Computed values

| Compound | Symmetry | Method | Remark | Bulk elastic modulus [GPa] |
|---|---|---|---|---|
| SrNiMnZn | R3m | MACE-MPA-0 (machine-learned potential) | - | 52 |
| Te2AsPSe | C2/m | PET-OMAD-S+D3(BJ) (machine-learned potential) | - | 56 |
| GeSi8C | R3m | PET-OMat-S (machine-learned potential) | - | 89 |
| MgBiSe2Br | C2/m | PET-OMat-S (machine-learned potential) | - | 25 |
| CrAgTe4 | P2/m | PBEsol | not the ground state | 36 |
| TlHPbF6 | P1 | PBEsol | - | 17 |
| Ba3RaF8 | Pm-3m | PBEsol | - | 60 |
| Na2In3Cl5 | C2/m | PET-MAD-S 1.6 (machine-learned potential) | - | 17 |